Calculated properties

amorphous InGaZnO4 quenched at 270 K/ps, Zn atom (bonded to 4 O; 3.87 Å from the defect) at an O vacancy (charge 0; the missing O was bonded to 1 In, 2 Ga and 1 Zn; nearest metals In at 1.2 Å, Ga at 1.7 Å, Ga at 2.3 Å, Zn at 2.6 Å and In at 3.6 Å); LAK on r2SCAN geometries (remark: such values missed their lab check; a learned potential made the glass); electric quadrupole interaction constant C_Q(⁶⁷Zn): 30.7 MHz